Computed values

CH₃OH* → CH₃* + OH* on the Mo(110) surface with 1.7 PhEt nm⁻² preadsorbed, 1.75 nm² cell, PhEt: ethylbenzene
functional: r2SCAN+rVV10//rev-vdW-DF2
remark: the same calculation in rev-vdW-DF2 missed its lab check on clean surfaces' barriers; the search may have missed a lower arrangement of the layer; the clean surface's cell may differ in width
ΔΔE_TS (covered − clean, each vs. gas phase): 0.14 eV